First-principles data

formula  symmetry  system  method  density of states within about 0.4 eV of the Fermi level [states/eV per atom]
pyrite-type platinum diantimonide  Pa-3  neutral vacant Pt site, calculated in a cell of 24 atoms  rev-vdW-DF2  0.366